Calculated properties

[r2SCAN+rVV10] La-doped m-HfO2 (P21/c, 6.25% cation substitution, charge-compensating vacancies at 1.56% of O sites, dopants sequentially filling neighboring cation planes normal to the polar-phase b axis), supercell of Hf30La2O63, σ_ij = 0 for all components (remark: not checked against measurements): Hill bulk modulus, B_H = 171 GPa, Hill-averaged shear modulus = 96 GPa